Task: estimate the B3LYP-D4/C-PCM with 12 explicit outer waters result for the aqueous [Fe(C3H4N2)2(OH)(H2O)3]²⁺ ion (octahedral, sextet, ligand bound by 2 ring N, protonated at ring N ×2; ligand, in any protonation state: pyrazole).
Answer: mean bond length from Fe to the ligand's ring N 2.111 Å, mean bond length from Fe to hydroxide 1.857 Å, mean bond length from Fe to water 2.123 Å, number of hydrogen bonds donated to the outer waters 9 and number of hydrogen bonds accepted from the outer waters 2